Simulation summary

| Compound | Space group | Case | Functional | Remark | Result | measured |
|---|---|---|---|---|---|---|
| cadmium indium oxide (CdIn2O4) | I41/amd | Al(In), 1 in 8 | PBE | - | substitutional energy -3.09 eV | - |
| Sn5Sb | Cm | (010) surface, 6.0 Å film | PBE | - | work function φ 4.05 eV | - |
| LiNbS3 | R3c | (11-20) facet, 12.6 Å film | PET-MAD-S 1.6 (machine-learned potential) | - | surface formation energy 0.34 J/m² | - |
| body-centered cubic molybdenum | - | Mn(Mo), 1 in 32 | PBE | - | density of states within about 0.4 eV of the Fermi energy 0.683 states/eV per atom; spin polarisation in the vicinity of the Fermi level 7.93 %; net magnetic moment of the simulation cell (spin only) 2.644 μ_B; largest atomic spin magnetic moment 2.600 μ_B | - |
| Al | Fm-3m | (001) surface, 16.1 Å film | r²SCAN | - | calculated VBM–CBM gap 0.00 eV | bulk Al (Fm-3m): band gap = 0 eV (a metal, no gap) |
| Pt2SSe3 | - | free-standing 2D crystal | r²SCAN | - | calculated VBM–CBM gap 1.64 eV | - |
| tetragonal lanthanum carbide | I4/mmm | - | rVV10 | - | density of states within about 0.4 eV of the Fermi energy 0.354 states/eV per atom | - |
| GeSiN2O | P21 | (001) surface, 9.6 Å film | PBEsol | - | IP 6.52 eV | - |
| B2 cobalt monosilicide | - | - | LDA | - | density of states within about 0.4 eV of the Fermi energy 0.780 states/eV per atom; spin polarisation in the vicinity of the Fermi level -20.88 %; largest atomic spin magnetic moment 0.332 μ_B | - |
| Pt3Au | Pm-3m | (111) facet, 9.3 Å film | PBE | doubtful | density of states within about 0.2 eV of the Fermi energy 1.098 states/eV per atom | - |
| SiGe7 | P-43m | - | PBEsol | - | bulk modulus B 72 GPa | - |
| In2PSb | P3m1 | - | PET-OMat-S (machine-learned potential) | - | ΔHf -0.11 eV/atom | - |
| Si3Ge5 | P-43m | As(Si), 1 in 12 | MACE-MPA-0 (machine-learned potential) | - | substitutional energy 0.00 eV | - |
| NiTe | R-3m | sheet, 1 layer | LDA | - | energy of cleavage 0.70 J/m² | - |
| Hf2SiGeO8 | Cm | - | PBE0@PBE | - | calculated VBM–CBM gap 6.81 eV | - |
| moganite (SiO2) | C2/c | (001) surface, 10.3 Å film | HSE06@PBE | - | electron affinity χ 4.09 eV | SiO2 (phase not stated): electron affinity = 0.9 eV |